Computed values

- tetragonal germanium disulfide [I-42d], neutral Li in an interstitial position, supercell of 30 atoms: PBEsol largest shift of a host atom 0.161 Å
- Sc3Al2N5 [C2/m], neutral N vacancy (site 1 of 3), 30-atom supercell, elemental reference states: PBEsol defect formation energy 3.59 eV